Simulation summary

When rhombohedral KZr₃N₄ in R3̄m, No. 166 is calculated with r²SCAN+rVV10, the formation energy from the elements is -1.70 eV atom⁻¹.